## Cd3Te2S (No. 156)
r2SCAN+rVV10 results
E_f: -0.56 eV per atom

## scandium oxide fluoride (ScOF) (No. 166)
r2SCAN meta-GGA results
computed energy band gap: 4.88 eV

## Au3Zn2CuSi2Te8 (No. 81), (1 0 1) surface plane
r2SCAN meta-GGA results
γ_surf: 0.23 J/m²

## tenorite (copper monoxide)
r2SCAN+U results
net spin moment: 0.00 μ_B/atom

## Zn15Li2Na2 (No. 166)
r2SCAN meta-GGA results
density: 5.78 g/cm3
E_hull (compound itself excluded from the hull): 28 meV/atom
cohesive energy of the solid: 1.54 eV per atom
density of states at the Fermi level: 0.25 per eV per atom

## CdZnSe2 (P-4m2), temperature: 300
HSE06 hybrid DFT results
lattice thermal conductivity (LTC) along the highest-LTC direction, HSE06-BTE, 300 K: 7.94 W m⁻¹ K⁻¹
isotopically pure mean κL at 300 K (HSE06, BTE): 8.01 W m⁻¹ K⁻¹
HSE06-BTE ratio of four-phonon to total scattering for heat-conducting modes at T = 300 K: 15.4 %
mean free path above which phonons carry half of the heat at 300 K (Boltzmann transport, HSE06): 134.3 nm
aa component of the lattice thermal conductivity tensor at 300 K (phonon Boltzmann equation, DFT-HSE06): 7.94 W m⁻¹ K⁻¹
lattice thermal conductivity along the b axis at 300 K from the Boltzmann transport equation with HSE06: 7.94 W m⁻¹ K⁻¹

## Ti4Se3S (No. 187)
r2SCAN meta-GGA results
density: 5.50 g/cm3
E_hull (compound itself excluded from the hull): 54 meV/atom
cohesive energy of the solid: 4.97 eV per atom
density of states at the Fermi level: 0.62 per eV per atom

## ThCaP2 (No. 166)
HSE06 hybrid DFT results
computed energy band gap: 0.86 eV

## OsTh5Te4 (No. 83)
r2SCAN+rVV10 results
E_f: -0.91 eV per atom

## VAlAs2O6 (No. 146)
r2SCAN+rVV10 results
density: 4.20 g/cm3
E_hull (compound itself excluded from the hull): 42 meV/atom
cohesive energy of the solid: 5.32 eV per atom

## WMoSe4 (P-6m2)
HSE06+D3 results
volume per atom: 19.2 Å3/atom

## NbMgO3 (No. 148), (10-17) surface plane
r2SCAN meta-GGA results
γ_surf: 0.75 J/m²

## DyInI3Br (Pc)
r2SCAN+rVV10 results
density: 5.07 g/cm3
E_hull (compound itself excluded from the hull): 62 meV/atom

## Hf2BO8P (No. 119), temperature: 300, grain: 20, mass of: B, mass: 31.0
Boltzmann equation in r2SCAN, with B's mass set to 31 results
κl,avg (300 K, BTE, r2SCAN, mass of one element modified): 16.73 W m⁻¹ K⁻¹
maximum directional κL at 300 K from the r2SCAN phonon Boltzmann transport equation with one element's mass modified: 18.23 W m⁻¹ K⁻¹
minimum over directions of the lattice thermal conductivity κl at 300 K from r2SCAN Boltzmann transport with mass substitution on one element: 15.97 W m⁻¹ K⁻¹
ratio of κph along the most conductive direction to that along the least conductive at 300 K with one element assigned a different mass (Boltzmann transport, r²SCAN meta-GGA): 1.14
κ_lat (avg., isotopically pure, 300 K, r2SCAN-BTE, mass of one element modified): 16.83 W m⁻¹ K⁻¹
mean relative phonon linewidth at 300 K (BTE, r2SCAN, one element's mass changed): 1.10 %

## BiBa2TlAsF5 (No. 156)
HSE06 hybrid DFT results
computed energy band gap: 0.87 eV

## GaCd4Hg2Li (No. 140), (2 1 1) surface plane
r2SCAN meta-GGA results
work function φ: 3.96 eV

## magnesium hexafluorogermanate (MgGeF6) (No. 148)
r2SCAN meta-GGA results
modulus of elasticity in shear: 40 GPa
tensile modulus: 83 GPa

## calcium pyrovanadate (Ca2V2O7) (No. 14)
r2SCAN+U results
E_f: -2.90 eV per atom
lab value: Ca2V2O7 (P-1): formation enthalpy = -3088.6 kJ/mol (298 K)

## alpha-Al2S3 (P61)
Boltzmann equation in r2SCAN results
off-diagonal fraction κOD/κL at 300 K (BTE, r2SCAN): 3.58 %
anisotropy factor κ_lat(max)/κ_lat(min) at T = 300 K from the BTE with the r2SCAN meta-GGA: 1.19
minimum principal component of κph(300 K) from the BTE at the r²SCAN level: 6.87 W m⁻¹ K⁻¹
average phonon linewidth-to-frequency ratio at 300 K from the Boltzmann transport equation with r2SCAN: 0.83 %
avg. lattice thermal conductivity (LTC) at 300 K with the r2SCAN meta-GGA: 7.7 W m⁻¹ K⁻¹

## disilicon carbide (Si2C) (No. 4)
r2SCAN meta-GGA results
E_f: 0.39 eV per atom

## CoNb2B2 (No. 71)
r2SCAN meta-GGA results
volume per atom: 11.1 Å3/atom

## RhGa3Zn2O8 (No. 166), carriers: electrons
full matrix elements in PBEsol, on HSE06's bands results
full-matrix-element electron mobility: 240 cm2/V·s

## AlTaOs2 (No. 225)
r2SCAN meta-GGA results
volume per atom: 14.8 Å3/atom

## nickel(IV) oxide (NiO2) (No. 227), temperature: 300
r2SCAN+U results
phonon thermal conductivity κph in the direction where it is highest, from the Boltzmann equation with r2SCAN+U at 300 K: 96.03 W m⁻¹ K⁻¹
κl,avg (300 K, isotopically pure, BTE, r²SCAN+U): 106.68 W m⁻¹ K⁻¹
relative weight of four-phonon processes in the scattering of heat-conducting phonons at 300 K (r2SCAN+U Boltzmann transport): 2.0 %
Λ50 (r2SCAN+U phonon BTE, 300 K): 199.0 nm
κL along a at 300 K (BTE, r2SCAN+U): 96.03 W m⁻¹ K⁻¹
b-axis lattice thermal conductivity κl at T = 300 K from Boltzmann transport theory at the r²SCAN+U level: 96.03 W m⁻¹ K⁻¹

## Zn2CdHgS4 (No. 121)
r2SCAN+rVV10 results
modulus of elasticity in shear: 22 GPa
tensile modulus: 61 GPa

## IrTa2C (No. 166)
r2SCAN meta-GGA results
volume per atom: 13.9 Å3/atom

## WMoO6 (P4/nmm)
r2SCAN+U results
E_f: -2.03 eV per atom

## ScLiGe (No. 189), (10-11) surface plane
r2SCAN meta-GGA results
γ_surf: 1.33 J/m²

## Na2Pd3PtSe6 (P-3m1)
HSE06 hybrid DFT results
computed energy band gap: 1.43 eV

## AuRb3Cs6O (No. 40)
r2SCAN meta-GGA results
volume per atom: 75.2 Å3/atom

## MoTa2SnSe3S3 (No. 173)
r2SCAN, of the electrons alone, at long wavelengths results
n_max − n_min: 0.665
optical refractive index: 3.626

## Li2MgHfNb2W3O18 (P3)
HSE06 hybrid DFT results
computed band gap with SOC: 4.44 eV